Simulation summary

Formula & Symmetry & Theory & Density of states at the Fermi level [per eV per atom] \\
\hline
orthorhombic Y-Co-Ga compound Y3Co2Ga3 & Cmcm & r2SCAN & 0.53 \\
rhombohedral Y-Ru-Zn compound Y3RuZn8 & R3m & r2SCAN & 0.40 \\
Ti2MnFe3 & R-3m & r2SCAN & 0.41 \\
tetragonal holmium cobalt carbide HoCoC & P42/mmc & r2SCAN & 0.25 \\